Crystal & Space group & System & Functional & Remark & Result \\
\hline
reaction SiN(C(CH3)(NCH3))(CH3)* → Me-amd* + Si* on Si-terminated NiSi2(111) & - & Me-amd: N,N'-dimethylacetamidinate & harmonic transition-state theory on r2SCAN+rVV10//rev-vdW-DF2 & the same calculation in rev-vdW-DF2 missed its lab check on barriers & log10 of the forward rate constant in s⁻¹ (200 °C) 5.3; log10 of the forward rate constant in s⁻¹ (300 °C) 6.8; log10 of the forward rate constant in s⁻¹ (400 °C) 7.8; log10 of the backward rate constant in s⁻¹ (300 °C, per site at unit coverages) 4.4 \\
reaction Ir(cod)* + O* → Ir* + cyclo[CH(O)CH2CH2CHCHCH2CH2CH]* on Ir(111) & - & cod: 1,5-cyclooctadiene & harmonic transition-state theory on optB88-vdW//rev-vdW-DF2 & the same calculation in rev-vdW-DF2 missed its lab check on barriers; only an estimate, as no saddle converged & log10 of the forward rate constant in s⁻¹ (200 °C, per site at unit coverages) -19.5; log10 of the forward rate constant in s⁻¹ (300 °C, per site at unit coverages) -13.9; log10 of the forward rate constant in s⁻¹ (400 °C, per site at unit coverages) -10.0; log10 of the backward rate constant in s⁻¹ (300 °C, per site at unit coverages) 2.0 \\
B2 AuLu & - & - & PBEsol + Boltzmann transport with electron-phonon scattering & the same calculation in r2SCAN missed its lab check on Hall coefficients for a constant mean free path & ordinary weak-field Hall coefficient at 295 K (negative if electron-like) 0.868 ×10⁻¹⁰ m³/C; phonon-limited Hall mobility at 295 K 4.9 cm²/(V s) \\
the gas-phase dissociative ionization e⁻ + SeO2Cl2 → SeO2Cl⁺ (rearranged) + Cl + 2 e⁻ & - & - & r2SCAN-D4//ωB97X-D3(BJ) & not checked against measurements & thermochemical threshold energy at 0 K 11.83 eV \\
F on O's site in amorphous In-Ga-Zn oxide (In:Ga:Zn = 4:2:3) & - & at an O site originally bonded to In at 2.09 Å, In at 2.19 Å, In at 2.24 Å, In at 2.28 Å & DD-PBE0 & a learned potential made the glass; not checked against measurements; one site in one model & transition level below conduction band (+1/-1) -0.36 eV \\
amorphous InGaZnO$_4$ quenched at 270 K/ps & - & O atom (bonded to 4 Zn; 2.75 Å from the defect) at an O vacancy holding one H (charge +1; as H on metal; the missing O was bonded to 1 In, 1 Ga and 2 Zn; nearest metals Ga at 1.9 Å, Zn at 2.0 Å, In at 2.1 Å, Zn at 2.6 Å and Ga at 3.5 Å) & HSE06 on r2SCAN geometries & such values missed their lab check; a learned potential made the glass & quadrupole coupling C_Q of ¹⁷O -2.73 MHz \\
alpha-GeSe & Pnma & Y on Ge's site & DD-RSH-CAM & a further charge may be stable; this method missed its lab check & highest stable charge 1 e; lowest stable charge 0.00 e \\
bare NiAl(110) & - & surface Al atom (bonded to 6 Ni and 2 Al, and to N of the adsorbate; 0.2 Å above the adsorbate-free surface's top heavy atom) beside intact adsorbed NH3, coverage 1.08 per nm² & PBEsol ΔSCF on r2SCAN+rVV10 geometries & its lab check passed, but had no case like this; its calibration, in a metal, may not carry over & core-level Al 2p3/2 binding energy (from the Fermi level, calibrated to one measured line) 72.82 eV \\